DFT results

[r2SCAN with a full core hole] a-InGaZnO (In:Ga:Zn = 3:1:2), O atom (neighbours Ga at 1.95 Å (which has 5 O), Zn at 1.97 Å (4 O), In at 2.17 Å (6 O), In at 2.43 Å (6 O)), no defects, quench #2, broadening = 1 eV, energy calibrated to expt. ZnO peak (remark: not checked against measurements; a learned potential made the glass): σ_peak (O K-edge absorption, 1st of 5 peaks) = 0.84 Mb, O K-edge absorption cross section at the 2nd of 5 peaks = 0.99 Mb, O K-edge absorption cross section at the 3rd of 5 peaks = 1.01 Mb, maximum cross-section of the 4th of 5 peaks in the O K-edge absorption spectrum = 0.66 Mb, maximum cross-section of the 5th of 5 peaks in the O K-edge absorption spectrum = 0.32 Mb